Computed values

r²SCAN+rVV10 run on AsRhZr(110) surface [F-43m, #216], t_film = 10.7 Å (remark: doubtful: the gap is so narrow that the bands may be crossed or inverted) finished: computed E_g^dir = 0.089 eV
PBEsol+DMFT run on Ti4Co7Ge6 [Im-3m], Sb substituting for Ge, 16.7% Sb finished: largest lasting magnetic moment of any d shell in the paramagnetic regime = 0.234 Bohr magnetons, largest instantaneous d-shell moment m_inst = 1.619 Bohr magnetons
PBEsol run on O7V2Zr [Pa-3, #205], Ti substitutional on Zr (Ti_Zr), 1 out of 4 finished: computed largest E_g near the Fermi energy = 2.346 eV, computed HOMO-LUMO energy gap ΔE_HL = 2.346 eV; vs measured: undoped O7V2Zr (Pa-3): optical gap = 2.05 eV (ceramic, 298 K, UV-vis absorption)
optB88-vdW run on Pd2Ti, (001)-cut slab, ~9 Å thick finished: density of states N(E) averaged over approximately E_F ± 0.2 eV = 0.977 states/eV per atom
r2SCAN run on Pd5Au [C2/m], neutral Au-on-Pd antisite (site 3 of 3), 36-atom cell finished: density of states N(E) averaged over approximately E_F ± 0.4 eV = 1.452 states/eV per atom
r2SCAN run on BaGa3Al4 [P4/mmm], La substituting for Ba, 1 in 4 finished: a = 4.576 angstrom, c = 7.909 angstrom, average bond length at the dopant site (16 nearest neighbors) = 3.454 angstrom, atomic volume change ΔΩ/Ω_0 = -1.461 %
PET-OMAD-S (machine-learned potential) run on V4Cr3Ir [P4/mmm], Zr substituting for V, 1 in 16 finished: energy of substitution = 1.19 eV
LDA run on HfS8Sn3 [Pm, #6], Nb substitutional on Sn (Nb_Sn) (site 2 of 3), 1 out of 6 (remark: doubtful) finished: total spin moment per cell = 0.313 Bohr magnetons, largest on-site spin moment = 0.145 Bohr magnetons
PBEsol run on AsIn4NP2 [Amm2, #38], neutral interstitial O atom (O_i), relative to the pure elements, supercell of 32 atoms finished: formation enthalpy = -1.79 eV
SCAN+rVV10 run on AuCdKS2(010) surface [P2/c, #13], t_film = 5.3 Å finished: CBM depth below vacuum = 2.64 eV
PBEsol run on NiRu2Si2Ti [P4mm, #99] finished: density of states N(E) averaged over approximately E_F ± 0.4 eV = 0.660 states/eV per atom
HISS+SOC run on GaNiV4(010) surface [Cmmm, #65], t_film = 12.4 Å (remark: doubtful: it includes the strain energy of another functional's geometry) finished: γ_surf = 3.79 J m-2
PET-MAD-S 1.6 (machine-learned potential) run on Bi2Ca2SSr2(100) surface [I4/mmm, #139], t_film = 7.8 Å finished: γ_surf = 0.74 J m-2
HSE06 run on Mo6NbV2W3(010) surface [Cmmm, #65], t_film = 14.0 Å (remark: doubtful: it includes the strain energy of another functional's geometry) finished: γ_surf = 3.89 J m-2
rVV10 run on FI2KSn [P21/m, #11], Te substitutional on I (Te_I) (5-fold site), 1 out of 12 finished: energy of substitution = 2.07 eV
LDA run on Mo3S6Te2W [Pm, #6], Fe substitutional on Mo (Fe_Mo) (site 1 of 3), 1 out of 6 finished: total spin moment per cell = 2 Bohr magnetons, largest on-site spin moment = 1.864 Bohr magnetons
SevenNet-l3i5 (machine-learned potential) run on O6Rh2Sr [P-31m, #162], neutral Sr interstitial (Sr_i), relative to the pure elements, supercell of 27 atoms finished: formation enthalpy = -3.86 eV
SevenNet-l3i5 (machine-learned potential) run on L12 NbRu3 [Pm-3m, #221], Zn substitutional on Nb (Zn_Nb), 1 out of 8 finished: energy of substitution = 0.72 eV
HSE06 run on Co4Ga3Zn(110) surface [P4/mmm, #123], t_film = 4.0 Å finished: density of states N(E) averaged over approximately E_F ± 0.2 eV = 0.208 states/eV per atom, electron spin polarization in an energy window around E_F = 29.00 %, largest on-site spin moment = 1.881 Bohr magnetons
r2SCAN run on Fe8N [I4/mmm], (101) surface, 4.1 Å film finished: computed energy band gap = 0.00 eV
PBEsol run on Pb2SrTe3 [P-3m1, #164], neutral missing Te atom (v_Te) (next to 3 Pb and 3 Sr), relative to the pure elements, supercell of 24 atoms finished: formation enthalpy = 2.75 eV
HISS run on CsP2RbZn2 [P-3m1, #164] finished: m_e* = 0.39 m0
PBEsol run on Mn2Ta3W, (101)-cut slab, ≈12-Å-thick layer, film plane {310} in the underlying cubic frame, outermost Mn exchanged for Co finished: vacuum work function = 4.35 eV
MGGAC run on Cl3Gd2 [C2/m, #12], neutral missing Gd atom (v_Gd) (5-fold site), 30-site supercell finished: total spin moment per cell = 80 Bohr magnetons, largest on-site spin moment = 6.948 Bohr magnetons
PBEsol run on Ge4Se3SnTe2 [P1, #1], neutral Se on the Ge site (Se_Ge) (site 1 of 4), relative to the pure elements, supercell of 30 atoms finished: formation enthalpy = 1.23 eV
CAM-B3LYP run on Ca3SiSn2Sr3 [P-62c, #190] finished: computed energy band gap = 3.27 eV
r2SCAN run on Ag2GeSbS4 [Pmn21], N substituting for S (site 2 of 3), 1 in 16 (remark: doubtful: the cells may differ in a second way, such as a distortion that only some of them made, so their differences needn't come from the stated change) finished: density of states N(E) averaged over approximately E_F ± 0.4 eV = 0.126 states/eV per atom
LAK run on AlCrLa6O2 [Fm-3m, #225] finished: density of states N(E) averaged over approximately E_F ± 0.4 eV = 0.792 states/eV per atom, electron spin polarization in an energy window around E_F = -3.15 %, largest on-site spin moment = 4.048 Bohr magnetons
MACE-MPA-0 (machine-learned potential) run on Nb4V2C3 [P31m] finished: V/N = 13.1 Å^3/atom
PBEsol run on Ca4NSn2 [I41/amd, #141], O substitutional on N (O_N), 1 out of 4 finished: density of states N(E) averaged over approximately E_F ± 0.4 eV = 0.479 states/eV per atom
PBEsol run on CoIn4 [Pm-3m, #221] finished: V/N = 23.8 Å^3/atom
PBEsol run on PtRhScZn [F-43m, #216] finished: V/N = 15.0 Å^3/atom